Q: What does DFT-PBEsol give for a phosphorus atom occupying a silicon lattice site in 3C-silicon carbide (1-in-16 replacement)?
A: The unit cell dimension a is 4.354 angstrom, the average distance from the dopant site to its 4 nearest neighbors is 1.821 angstrom and the volumetric strain based on volume per atom is -0.836 %.

Q: What does WC give for a (001)-oriented surface of In2WO6 [P42/mnm, No. 136] (19.3-Å-thick slab)?
A: The ionization energy is 4.63 eV.

Q: What does DFT (r2SCAN) give for a tin atom occupying an arsenic lattice site in ordered In0.5Al0.5As [P-3m1, No. 164] (Sn doping level: 12.5%)?
A: The unit cell dimension a is 3.891 angstrom, the lattice parameter c is 6.591 angstrom, the average distance from the dopant site to its 6 nearest neighbors is 2.956 angstrom and the volumetric strain based on volume per atom is 4.165 %.

Task: estimate the DFT-PBE result for a (001) film of ordered In0.5Ga0.5Bi (≈15-Å-thick layer).
Answer: unit cell dimension a 4.857 angstrom, average nearest-neighbor distance 3.044 angstrom and geometric thickness (center to center of the outermost atoms) 13.50 angstrom

Q: What does BLYP give for Sn2Pb2SeS3 [P4/mmm]?
A: The GH is 27.12 GPa, the Hill Young's modulus EH is 67.75 GPa, the maximum zone-centre phonon frequency ω_max of the modelled cell is 113.3 cm-1, the Poisson's ratio from the Hill-averaged bulk and shear moduli is 0.249, the vL (polycrystal) is 3.693 km/s and the transverse elastic wave velocity in the polycrystal is 2.135 km/s.

Q: What does r2SCAN+D3(BJ) give for a (11-20)-oriented surface of ordered Ga0.6Al0.4P [R3m, No. 160] (5.8-Å-thick slab)?
A: The ionization energy is 5.78 eV.

Task: estimate the MACE-MPA-0 (machine-learned potential) result for Y4O4TeSe [Cmmm, No. 65].
Answer: mean atomic volume 18.6 Å^3/atom

Q: What does PBE0@PBE give for CsYCdN2 [P-4m2, No. 115]?
A: The calculated electronic band gap is 1.76 eV.

Q: What does optB88-vdW give for a (110)-oriented surface of Nb2SiC [P4/mmm, No. 123] (7.3-Å-thick slab)?
A: The calculated electronic band gap is 0.00 eV.

Task: estimate the SevenNet-0 (machine-learned potential) result for a (11-20)-oriented surface of NiCu3 [R-3m, No. 166] (7.5-Å-thick slab).
Answer: γ_surf 1.61 J m⁻²

Task: estimate the MS2 result for GeTiO3 [R-3, No. 148] (remark: doubtful: it includes the strain energy of another functional's geometry).
Answer: heat of formation -2.41 eV per atom

Q: What does HSE06@PBE give for a (100)-oriented surface of ferroelectric orthorhombic zirconia (7.9-Å-thick slab) (remark: doubtful: the cells may differ in a second way, such as a distortion that only some of them made, so their differences needn't come from the stated change)?
A: The calculated electronic band gap is 5.50 eV.
In the lab, ZrO2 (phase not stated) shows a band gap of 5.8 eV (gate oxide).